DFT results

EuUO3 (Pnma) by r2SCAN+U → magnetisation 1.32 T
SrCuVTe₃ (P2₁/m) by r2SCAN+rVV10 → states at Fermi level with spin-orbit coupling 0.55 per eV per atom
CaNbWO₆ (Pc) by r2SCAN+U → nearest neighbours (Nb–O) 1.89 Å, nearest neighbours (W–O) 1.89 Å, nearest neighbours (Ca–O) 2.25 Å
RbLiUTe₃ (Cmcm) by r2SCAN+rVV10 → band centre from the valence band top (filled shells, Te 5s) -10.20 eV, electrons per atom (filled shells, Te 5p) 4.6, band centre from the valence band top (filled shells, Te 5p) -1.80 eV
YNi₈In₃ (R3m) by r2SCAN → resistivity times mean free path along worst axis 16.6 ×10⁻¹⁶ Ω m²
RbK₂GeSe₃ (C2/m) by r2SCAN+rVV10 → electron mass (at 14° from c) 0.52 m_e, electron mass (along b) 0.84 m_e, electron mass (at 14° from the normal to the bc plane) 0.90 m_e
IrPd₂Sn₄ (R3̄m) by r2SCAN → electrons per atom (filled shells, Ir 5d) 8.2, band centre from the Fermi level (filled shells, Ir 5d) -2.57 eV, electrons per atom (filled shells, Pd 4d) 9.3, band centre from the Fermi level (filled shells, Pd 4d) -3.63 eV, electrons per atom (filled shells, Sn 5s) 1.5, band centre from the Fermi level (filled shells, Sn 5s) -7.42 eV
LiBa₃Ru₂O₉ (Cmcm) by HSE06 → calculated band gap 0.5 eV
Ba2AgIn (P21/m) by r2SCAN (remark: metallic, and in good metals electrons carry most of the heat) → bulk over shear modulus 2.47, longitudinal sound speed 2.61 km/s, transverse sound speed 1.34 km/s, mean sound speed 1.50 km/s, Debye temperature 131 K, minimum lattice thermal conductivity 0.26 W/(m K)
Zr₂Pd₃Au (P4mm) by r2SCAN → plasma frequency 3.99 eV, rms Fermi velocity 5.99 ×10⁵ m/s, resistivity times mean free path 19.0 ×10⁻¹⁶ Ω m², lowest plasma frequency 3.46 eV, highest plasma frequency 4.24 eV, resistivity times mean free path along best axis 16.6 ×10⁻¹⁶ Ω m²
NiPt₉Al₂ (P4/mmm) by r2SCAN → resistivity times mean free path along worst axis 12.9 ×10⁻¹⁶ Ω m², spin polarisation of current 23 %
In₂SnO₅ (Pnma) by r2SCAN → electron mass (along c) 0.20 m_e, electron mass (along b) 0.20 m_e, electron mass (along a) 0.21 m_e